Relaxed structures from a DFT study of interstitial Na at the Lomer edge dislocation in C (Fd-3m)

They can include metastable forms and reference structures, such as a clean host or a free molecule. Learned potentials proposed many of the starting structures, and made any amorphous part.

The defect in the dipole's cell (C560Na, charge -2, net moment 1 μB), relaxed in r2SCAN:
561
Lattice="12.608 -12.6352 -1.2587 12.6073 12.6352 1.2585 0 0 10.0687" pbc="T T T"
C 12.632 -11.258 0.002
C 13.993 -10.376 0
C 11.498 -10.31 0.007
C 12.912 -7.659 0.001
C 15.437 -7.698 0.002
C 7.975 -7.569 0.002
C 10.44 -7.623 0.002
C 11.684 -6.753 0.001
C 14.18 -6.773 0.001
C 16.728 -6.802 0.004
C 9.221 -6.739 0.001
C 5.482 -4.234 0
C 7.959 -4.232 0
C 10.389 -4.132 0
C 12.846 -4.072 0.001
C 15.375 -4.048 0.005
C 17.954 -4.031 0.026
C 20.606 -3.948 -0.017
C 6.721 -3.435 0
C 4.314 -3.307 0
C 9.128 -3.305 0
C 11.543 -3.19 0
C 14.034 -3.153 0.002
C 16.592 -3.113 0.008
C 19.213 -3.041 0.002
C 22.019 -3.049 -0.012
C 5.926 -0.849 0
C 7.521 -0.848 0
C 1.009 -0.461 0.001
C 3.509 -0.543 0
C 9.941 -0.543 0
C 12.449 -0.471 0
C 14.977 -0.429 0
C 23.712 -0.395 0.005
C 17.581 -0.337 0.001
C 21.169 -0.255 -0.008
C 19.26 -2.092 1.246
C 20.941 -1.154 1.243
C 12.49 -12.147 1.258
C 14.074 -9.482 1.258
C 11.584 -9.421 1.257
C 12.876 -8.552 1.257
C 15.407 -8.609 1.258
C 10.409 -8.492 1.258
C 6.72 -5.903 1.259
C 9.219 -5.893 1.259
C 11.679 -5.872 1.259
C 14.175 -5.868 1.26
C 16.725 -5.878 1.266
C 19.311 -5.849 1.258
C 5.468 -5.07 1.259
C 7.971 -5.068 1.259
C 10.428 -5.002 1.258
C 12.894 -4.968 1.259
C 15.419 -4.959 1.261
C 17.989 -4.938 1.267
C 6.722 -2.626 1.258
C 4.381 -2.44 1.258
C 9.063 -2.438 1.258
C 11.455 -2.296 1.258
C 13.957 -2.256 1.259
C 16.548 -2.198 1.26
C 22.09 -2.166 1.255
C 5.638 -1.676 1.258
C 7.806 -1.675 1.258
C 3.324 -1.432 1.258
C 10.122 -1.432 1.258
C 12.591 -1.359 1.259
C 15.119 -1.315 1.259
C 23.55 -1.287 1.259
C 17.753 -1.209 1.26
C 5.175 1.19 1.258
C 8.273 1.192 1.258
C 2.548 1.314 1.258
C 10.904 1.315 1.258
C 13.439 1.362 1.258
C 15.918 1.425 1.258
C 22.786 1.47 1.267
C 18.257 1.652 1.254
C 20.437 1.676 1.257
C 6.722 2.076 1.258
C 3.98 2.183 1.258
C 9.465 2.19 1.258
C 12.066 2.259 1.258
C 14.581 2.295 1.258
C 16.991 2.421 1.257
C 21.697 2.45 1.262
C 19.339 2.613 1.257
C 5.418 4.899 1.259
C 8.01 4.912 1.258
C 10.599 4.958 1.257
C 13.14 4.971 1.258
C 15.617 4.997 1.259
C 18.077 5.059 1.26
C 6.71 5.847 1.257
C 9.289 5.87 1.256
C 11.858 5.873 1.257
C 14.366 5.874 1.259
C 16.83 5.888 1.259
C 19.328 5.896 1.259
C 15.657 8.501 1.259
C 10.637 8.622 1.255
C 13.193 8.569 1.259
C 14.504 9.447 1.259
C 12.005 9.501 1.258
C 12.634 -11.257 2.514
C 13.993 -10.376 2.515
C 11.501 -10.308 2.506
C 12.911 -7.66 2.515
C 15.436 -7.701 2.515
C 7.975 -7.569 2.516
C 10.439 -7.624 2.515
C 11.684 -6.754 2.515
C 14.179 -6.775 2.515
C 16.726 -6.805 2.514
C 9.221 -6.74 2.516
C 5.481 -4.234 2.517
C 7.959 -4.232 2.517
C 10.39 -4.132 2.516
C 12.85 -4.071 2.516
C 15.386 -4.044 2.516
C 17.979 -3.996 2.516
C 20.622 -3.954 2.517
C 6.72 -3.435 2.517
C 4.312 -3.306 2.517
C 9.129 -3.304 2.517
C 11.546 -3.19 2.516
C 14.043 -3.152 2.516
C 16.617 -3.102 2.516
C 22.01 -3.068 2.519
C 19.295 -2.995 2.518
C 5.925 -0.849 2.517
C 7.52 -0.848 2.517
C 1 -0.464 2.517
C 3.506 -0.544 2.517
C 9.942 -0.543 2.517
C 12.452 -0.471 2.516
C 14.985 -0.428 2.517
C 23.689 -0.407 2.518
C 17.597 -0.328 2.518
C 21.082 -0.303 2.522
C 5.006 0.312 2.517
C 8.441 0.314 2.517
C 2.405 0.429 2.516
C 11.045 0.429 2.517
C 13.578 0.474 2.517
C 16.097 0.537 2.517
C 22.6 0.578 2.518
C 18.542 0.826 2.519
C 20.154 0.846 2.519
C 6.721 3 2.516
C 4.044 3.086 2.516
C 9.398 3.096 2.516
C 11.981 3.155 2.517
C 14.491 3.188 2.517
C 16.923 3.289 2.518
C 21.753 3.313 2.518
C 19.334 3.422 2.518
C 5.405 3.967 2.516
C 8.031 3.977 2.516
C 10.633 4.043 2.516
C 13.182 4.074 2.517
C 15.656 4.123 2.517
C 18.092 4.22 2.518
C 20.573 4.229 2.517
C 16.829 6.736 2.517
C 9.287 6.8 2.514
C 11.858 6.782 2.516
C 14.366 6.758 2.517
C 15.618 7.63 2.517
C 10.602 7.706 2.515
C 13.146 7.672 2.517
C 7.998 7.75 2.511
C 14.595 10.341 2.517
C 12.09 10.393 2.518
C 13.465 11.284 2.517
C 12.499 -12.146 3.772
C 14.075 -9.482 3.773
C 11.584 -9.421 3.769
C 12.876 -8.553 3.771
C 15.408 -8.608 3.773
C 10.412 -8.489 3.771
C 6.72 -5.904 3.775
C 9.219 -5.894 3.774
C 11.679 -5.873 3.774
C 14.174 -5.869 3.772
C 16.723 -5.883 3.762
C 19.309 -5.851 3.772
C 5.469 -5.07 3.775
C 7.971 -5.068 3.775
C 10.427 -5.002 3.774
C 12.893 -4.969 3.773
C 15.417 -4.961 3.769
C 17.984 -4.949 3.759
C 6.722 -2.626 3.775
C 4.381 -2.44 3.775
C 9.063 -2.438 3.775
C 11.455 -2.296 3.775
C 13.956 -2.256 3.774
C 16.544 -2.199 3.772
C 22.086 -2.167 3.784
C 19.263 -2.09 3.792
C 5.639 -1.676 3.775
C 7.806 -1.675 3.775
C 3.324 -1.433 3.775
C 10.122 -1.432 3.775
C 12.59 -1.359 3.774
C 15.119 -1.316 3.774
C 23.551 -1.285 3.775
C 17.749 -1.208 3.774
C 20.934 -1.159 3.802
C 5.175 1.189 3.775
C 8.273 1.193 3.775
C 2.549 1.314 3.774
C 10.904 1.315 3.775
C 13.438 1.362 3.775
C 15.918 1.424 3.776
C 22.792 1.474 3.765
C 18.258 1.65 3.784
C 20.438 1.673 3.782
C 6.724 2.076 3.775
C 3.98 2.183 3.774
C 9.465 2.19 3.775
C 12.066 2.259 3.775
C 14.581 2.295 3.775
C 16.991 2.42 3.779
C 21.698 2.45 3.773
C 19.34 2.611 3.78
C 5.418 4.898 3.774
C 8.011 4.911 3.775
C 10.599 4.958 3.775
C 13.14 4.971 3.775
C 15.617 4.996 3.775
C 18.077 5.059 3.775
C 6.712 5.847 3.775
C 9.29 5.869 3.775
C 11.858 5.872 3.775
C 14.366 5.874 3.775
C 16.83 5.888 3.775
C 19.328 5.896 3.775
C 15.656 8.501 3.775
C 10.636 8.617 3.776
C 13.189 8.569 3.775
C 14.5 9.446 3.775
C 11.996 9.498 3.776
C 12.641 -11.255 5.031
C 13.996 -10.375 5.032
C 11.507 -10.304 5.025
C 12.911 -7.661 5.032
C 15.437 -7.698 5.03
C 7.977 -7.568 5.033
C 10.44 -7.623 5.032
C 11.684 -6.754 5.032
C 14.18 -6.774 5.031
C 16.729 -6.802 5.027
C 6.722 -6.738 5.034
C 9.222 -6.739 5.033
C 5.482 -4.234 5.034
C 7.959 -4.233 5.034
C 10.388 -4.133 5.033
C 12.844 -4.073 5.031
C 15.372 -4.049 5.025
C 17.953 -4.039 4.994
C 6.721 -3.435 5.034
C 4.314 -3.307 5.034
C 9.127 -3.305 5.033
C 11.541 -3.19 5.033
C 14.032 -3.154 5.031
C 16.586 -3.117 5.02
C 19.189 -3.045 5.031
C 22.02 -3.047 5.05
C 5.926 -0.849 5.034
C 7.521 -0.848 5.034
C 1.011 -0.461 5.032
C 3.51 -0.543 5.033
C 9.94 -0.543 5.033
C 12.448 -0.471 5.033
C 14.973 -0.43 5.034
C 23.714 -0.392 5.026
C 17.575 -0.34 5.033
C 5.007 0.312 5.033
C 8.441 0.314 5.033
C 2.41 0.429 5.032
C 11.044 0.429 5.033
C 13.576 0.473 5.032
C 16.094 0.531 5.033
C 22.634 0.612 5
C 18.548 0.81 5.049
C 20.18 0.848 5.047
C 6.721 3 5.033
C 4.044 3.087 5.033
C 9.398 3.096 5.034
C 11.982 3.155 5.034
C 14.491 3.188 5.034
C 16.921 3.293 5.034
C 21.759 3.32 5.029
C 19.335 3.429 5.033
C 5.405 3.967 5.032
C 8.031 3.978 5.034
C 10.633 4.043 5.034
C 13.182 4.073 5.034
C 15.654 4.125 5.034
C 18.091 4.223 5.033
C 20.575 4.232 5.032
C 16.829 6.736 5.034
C 9.286 6.801 5.036
C 11.858 6.782 5.035
C 14.366 6.758 5.034
C 15.619 7.63 5.034
C 10.602 7.707 5.037
C 13.147 7.671 5.034
C 7.997 7.752 5.041
C 14.595 10.341 5.033
C 12.09 10.394 5.033
C 13.466 11.284 5.033
C 20.606 -3.943 5.05
C 21.174 -0.26 5.055
C 18.866 -2.305 6.245
C 12.511 -12.144 6.293
C 14.076 -9.481 6.292
C 11.585 -9.421 6.292
C 12.876 -8.553 6.292
C 15.409 -8.606 6.291
C 10.413 -8.487 6.293
C 6.72 -5.904 6.293
C 9.218 -5.894 6.292
C 11.678 -5.874 6.292
C 14.172 -5.869 6.29
C 16.722 -5.882 6.283
C 19.303 -5.854 6.291
C 5.469 -5.07 6.293
C 7.971 -5.068 6.292
C 10.426 -5.002 6.292
C 12.89 -4.969 6.291
C 15.413 -4.96 6.288
C 17.976 -4.954 6.279
C 6.723 -2.626 6.292
C 4.386 -2.44 6.292
C 9.061 -2.438 6.292
C 11.446 -2.296 6.292
C 13.929 -2.256 6.29
C 16.467 -2.206 6.285
C 22.189 -2.108 6.295
C 5.641 -1.677 6.292
C 7.806 -1.676 6.292
C 3.332 -1.432 6.292
C 10.118 -1.432 6.292
C 12.579 -1.362 6.291
C 15.079 -1.321 6.289
C 17.659 -1.288 6.266
C 23.611 -1.291 6.29
C 21.258 -0.993 6.296
C 5.176 1.19 6.292
C 8.273 1.192 6.292
C 2.552 1.315 6.292
C 10.904 1.314 6.292
C 13.438 1.361 6.292
C 15.918 1.423 6.291
C 22.809 1.492 6.278
C 18.258 1.661 6.295
C 20.454 1.705 6.29
C 6.723 2.076 6.292
C 3.982 2.183 6.292
C 9.464 2.19 6.292
C 12.066 2.258 6.292
C 14.581 2.294 6.292
C 16.989 2.425 6.292
C 21.713 2.469 6.285
C 19.342 2.625 6.293
C 5.418 4.899 6.29
C 8.009 4.912 6.292
C 10.599 4.958 6.293
C 13.14 4.971 6.293
C 15.617 4.997 6.292
C 18.077 5.061 6.292
C 6.709 5.847 6.292
C 9.289 5.87 6.294
C 11.858 5.873 6.293
C 14.366 5.875 6.293
C 16.83 5.889 6.292
C 15.658 8.501 6.292
C 10.638 8.624 6.296
C 13.194 8.57 6.291
C 14.506 9.447 6.292
C 12.008 9.501 6.293
C 20.588 -3.939 7.546
C 19.099 -3.085 7.537
C 22.03 -3.028 7.547
Na 19.544 -0.97 7.472
C 21.36 -0.158 7.544
C 12.136 10.403 7.549
C 13.488 11.284 7.55
C 12.641 -11.254 7.554
C 13.996 -10.374 7.552
C 11.508 -10.303 7.561
C 12.911 -7.66 7.552
C 15.438 -7.696 7.551
C 7.977 -7.568 7.553
C 10.441 -7.623 7.553
C 11.684 -6.753 7.552
C 14.18 -6.773 7.551
C 16.73 -6.801 7.55
C 6.722 -6.738 7.552
C 9.222 -6.739 7.552
C 5.483 -4.234 7.551
C 7.958 -4.233 7.551
C 10.386 -4.133 7.551
C 12.839 -4.073 7.551
C 15.36 -4.051 7.551
C 17.922 -4.06 7.554
C 6.721 -3.435 7.551
C 4.316 -3.307 7.551
C 9.126 -3.305 7.551
C 11.538 -3.191 7.551
C 14.023 -3.155 7.55
C 16.562 -3.12 7.551
C 5.927 -0.849 7.551
C 7.521 -0.848 7.551
C 1.023 -0.459 7.551
C 3.514 -0.542 7.551
C 9.939 -0.543 7.551
C 12.445 -0.471 7.551
C 14.962 -0.431 7.55
C 23.752 -0.383 7.551
C 17.518 -0.326 7.552
C 5.008 0.312 7.551
C 8.441 0.314 7.551
C 2.414 0.43 7.551
C 11.043 0.428 7.551
C 13.573 0.472 7.552
C 16.085 0.529 7.551
C 22.681 0.639 7.555
C 18.502 0.856 7.554
C 20.275 0.928 7.555
C 6.721 3 7.551
C 4.045 3.088 7.55
C 9.397 3.096 7.551
C 11.982 3.154 7.551
C 14.491 3.188 7.551
C 16.921 3.294 7.552
C 21.762 3.324 7.551
C 19.336 3.433 7.552
C 5.405 3.968 7.55
C 8.03 3.978 7.551
C 10.633 4.043 7.551
C 13.183 4.073 7.551
C 15.655 4.125 7.551
C 18.091 4.225 7.552
C 20.577 4.235 7.552
C 16.83 6.737 7.551
C 9.285 6.803 7.553
C 11.858 6.784 7.552
C 14.367 6.759 7.551
C 15.62 7.63 7.551
C 10.602 7.71 7.553
C 13.148 7.673 7.551
C 7.992 7.757 7.555
C 14.61 10.343 7.55
C 12.498 -12.145 8.813
C 14.076 -9.48 8.811
C 11.585 -9.42 8.816
C 12.877 -8.552 8.813
C 15.409 -8.606 8.81
C 10.412 -8.488 8.815
C 6.72 -5.904 8.811
C 9.218 -5.894 8.811
C 11.678 -5.873 8.811
C 14.173 -5.869 8.811
C 16.72 -5.885 8.819
C 19.303 -5.854 8.809
C 5.469 -5.07 8.81
C 7.971 -5.068 8.81
C 10.426 -5.002 8.81
C 12.891 -4.968 8.811
C 15.412 -4.961 8.813
C 17.973 -4.959 8.821
C 6.723 -2.626 8.81
C 4.385 -2.44 8.81
C 9.061 -2.438 8.81
C 11.448 -2.296 8.81
C 13.936 -2.256 8.811
C 18.952 -2.26 8.844
C 16.478 -2.204 8.814
C 22.174 -2.12 8.807
C 5.641 -1.677 8.81
C 7.806 -1.676 8.81
C 3.331 -1.432 8.81
C 10.119 -1.432 8.81
C 12.582 -1.361 8.81
C 15.09 -1.321 8.812
C 17.67 -1.264 8.829
C 23.604 -1.286 8.811
C 21.214 -1.011 8.807
C 5.176 1.19 8.81
C 8.272 1.192 8.81
C 2.552 1.316 8.81
C 10.904 1.314 8.81
C 13.437 1.362 8.81
C 15.917 1.424 8.811
C 22.811 1.494 8.824
C 18.259 1.661 8.81
C 20.455 1.706 8.816
C 6.723 2.076 8.809
C 3.981 2.184 8.81
C 9.464 2.19 8.81
C 12.066 2.259 8.81
C 14.581 2.294 8.81
C 16.989 2.425 8.812
C 21.714 2.47 8.819
C 19.343 2.625 8.812
C 5.417 4.899 8.809
C 8.009 4.912 8.809
C 10.598 4.958 8.809
C 13.14 4.972 8.81
C 15.617 4.997 8.81
C 18.077 5.061 8.811
C 6.707 5.846 8.808
C 9.289 5.87 8.809
C 11.858 5.873 8.81
C 14.366 5.875 8.81
C 16.83 5.889 8.81
C 15.66 8.501 8.81
C 10.64 8.628 8.81
C 13.197 8.57 8.81
C 14.51 9.448 8.81
C 12.017 9.505 8.809
C 5.007 0.312 10.068
C 8.441 0.314 10.068
C 2.409 0.43 10.069
C 11.044 0.429 10.068
C 13.576 0.474 10.07
C 16.094 0.534 10.07
C 22.628 0.605 10.094
C 18.548 0.814 10.058
C 20.179 0.853 10.061
C 6.721 3.001 10.068
C 4.045 3.088 10.068
C 9.397 3.096 10.068
C 11.981 3.155 10.068
C 14.491 3.188 10.069
C 16.921 3.293 10.069
C 21.76 3.321 10.075
C 19.335 3.429 10.071
C 5.405 3.968 10.068
C 8.03 3.978 10.068
C 10.633 4.044 10.068
C 13.182 4.074 10.068
C 15.654 4.125 10.069
C 18.091 4.224 10.07
C 20.575 4.233 10.071
C 16.829 6.736 10.069
C 9.284 6.803 10.065
C 11.858 6.783 10.068
C 14.367 6.759 10.069
C 15.619 7.63 10.069
C 10.602 7.71 10.066
C 13.148 7.672 10.069
C 7.99 7.755 10.059
C 14.608 10.342 10.069
C 12.127 10.402 10.07
C 13.484 11.285 10.069
